{"compound": "Ti5WCo4 (110) surface", "space_group": "P4/mmm", "system": "4.3 Å thick", "method": "PBEsol", "workfunction [eV]": 4.14}
{"compound": "PtCu3", "space_group": "I4/mmm", "method": "PBEsol", "average DOS within approximately ±0.2 eV of the Fermi level [states/eV per atom]": 0.277}